Calculations on tetragonal Bi₂Nb₄Si in #140 with r²SCAN yield a density of states within about 0.4 eV of the Fermi level of 0.550 states/eV per atom.

With OFR2, we obtain for a (100) slab of tetragonal HgMg₂S₄Zn in #121 (14.2 Å film) an ionization potential of 5.90 eV.

Calculations on monoclinic CaO₆Sr₅ in #12 with r2SCAN+D3(BJ) yield a hole mass (harmonic mean over directions) of 0.895 m_e.

Calculations on cubic GeIrMgRu in #216 with SevenNet-l3i5 (machine-learned potential) yield a formation energy of -0.32 eV/atom.

Calculations on Sb substituting for Si (Sb_Si) in trigonal NiP₂Si in #156 (1 in 9) with r²SCAN yield a lattice constant a of 3.493 Å, a lattice constant c of 6.426 Å, a mean distance from the doped site to its 4 nearest neighbours of 2.529 Å and a change in volume per atom of 1.724 %.

Calculations on Ti substituting for Ba in BaSi2 in P4332 (1 in 8) with PET-OMat-S (machine-learned potential) yield a substitution energy of 2.13 eV.

Calculations on hexagonal GaRu₃ in #194 with GGA-PBEsol yield a formation energy of 0.07 eV/atom.

With LDA, we obtain for the (010) surface of CuZnGaSe3 in Cm (5.9 Å film) a theoretical smallest direct gap of 1.275 eV.

Calculations on a neutral vacant Zn site (Vac_Zn) in hexagonal Pt₂ScZn₃ in #191 (36-atom cell, from the pure elements) with r²SCAN yield a formation energy of 1.05 eV.

With r²SCAN, we obtain for Zn substituting for Si in Nb5Si2P in Fmmm (1 in 8) a density of states within about 0.4 eV of the Fermi level of 0.443 states/eV per atom.

With HSEsol, we obtain for a 2D sheet of monoclinic S₂SnTe₂Zr in #6 (2 layers) (remark: doubtful) a work function of 5.68 eV.

Calculations on a neutral vacant Al site (Vac_Al) in orthorhombic Al₂SrTe₄ in #66 (28-atom cell, from the pure elements) with HSE06 (remark: doubtful: it includes the strain energy of another functional's geometry) yield a formation energy of 3.31 eV.

With HSE06, we obtain for a (112̄0) slab of trigonal C₃TaVW in #156 (6.1 Å film) a density of states within about 0.2 eV of the Fermi level of 0.285 states/eV per atom.

With LDA, we obtain for a neutral vacant Cu site (Vac_Cu) in orthorhombic AgAuCu₂ in #47 (32-atom cell) a density of states within about 0.4 eV of the Fermi level of 0.269 states/eV per atom.

With DSH, we obtain for neutral interstitial N (Nᵢ) in rhombohedral AlGa₅N₄P₂ in #146 (24-atom cell) a theoretical widest gap near the Fermi level of 1.815 eV, a theoretical gap between filled and empty levels of 1.815 eV, a net spin moment of the cell of 1 μB and a largest spin moment on one atom of 0.410 μB.

With r2SCAN+rVV10, we obtain for N substituting for O (N_O) (site 2 of 2) in rhombohedral GeIn₂MgO₆ in #146 (1 in 24) a theoretical widest gap near the Fermi level of 1.444 eV and a theoretical gap between filled and empty levels of 1.444 eV.

Calculations on F substituting for O (F_O) (site 1 of 3) in monoclinic NaH₃N₂C₂O₃ in #11 (1 in 12) with r2SCAN+D4 yield a net spin moment of the cell of 1 μB and a largest spin moment on one atom of 0.345 μB.

With SOGGA, we obtain for a (112̄0) slab of hexagonal AuC₂SiTa₄ in #187 (7.9 Å film) a density of states within about 0.2 eV of the Fermi level of 0.480 states/eV per atom.

With BEEF-vdW, we obtain for a neutral Mn antisite on the W site (Mn_W) in cubic AlFeMnW in #216 (32-atom cell) a density of states within about 0.4 eV of the Fermi level of 0.650 states/eV per atom, a spin polarisation near the Fermi level of 17.55 %, a net spin moment of the cell of 1.489 μB and a largest spin moment on one atom of 2.593 μB.

Calculations on Sb substituting for Sn in Nb3Mo3SnGe in R3 (1 in 4) with HSE06 yield a density of states within about 0.4 eV of the Fermi level of 0.330 states/eV per atom.

With r2SCAN+SOC, we obtain for Au substituting for Pd (Au_Pd) (site 2 of 3) in tetragonal Pd₅Zr₃ in #123 (1 in 20) a density of states within about 0.4 eV of the Fermi level of 0.553 states/eV per atom.

With HSEsol, we obtain for a (110) slab of triclinic MoTi₅ in #2 (7.9 Å film) (remark: doubtful: it includes the strain energy of another functional's geometry) a surface energy of 2.62 J/m2.

With HSE06, we obtain for Ti3Cu2AgS8 in R-3m a volume of 18.5 Å³/atom.

Calculations on tetragonal Ca₂GaIr₂Si in #99 with GGA-PBEsol yield a density of states within about 0.4 eV of the Fermi level of 0.423 states/eV per atom.

Calculations on a (110) slab of monoclinic OsSbTe in #14 (8.9 Å film) with r²SCAN yield a surface energy of 1.51 J/m2.

With HSE06, we obtain for AlGa3As3Sb in Cm a formation energy of -0.41 eV/atom.

With GGA-PBEsol, we obtain for a neutral Nb vacancy (site 2 of 4) in Nb2AsP in C2 (36-atom cell, from the pure elements) (remark: doubtful) a formation energy of 4.36 eV.

With GGA-PBEsol, we obtain for Cu4Zn2SiGeS4Te4 in Amm2 a reflectance at 589 nm of 31.11 %, a refractive index at 589 nm of 3.341, an extinction coefficient at 589 nm of 0.746, a refractive index at 193 nm of 1.865 and an extinction coefficient at 193 nm of 2.211.

With r2SCAN+SOC, we obtain for trigonal K₂NbCl₆ (potassium hexachloroniobate(IV)) in #164 a formation energy of -1.86 eV/atom. In the lab, K2NbCl6 (Fm-3m) shows a formation enthalpy of -1594 kJ/mol.

Calculations on a (010) slab of orthorhombic ordered K₀.₅Li₀.₅Br in #63 (14.5 Å film) with r²SCAN yield an ionization potential of 6.88 eV.

With SevenNet-0 (machine-learned potential), we obtain for orthorhombic B₂Ga₂Mo₃ in #71 a volume of 12.4 Å³/atom.

Calculations on a neutral vacant Ge site (Vac_Ge) (site 13 of 14) in trigonal CGe₁₄Sn in #156 (48-atom cell) with GFN1-xTB (tight binding) yield a density of states within about 0.4 eV of the Fermi level of 0.227 states/eV per atom.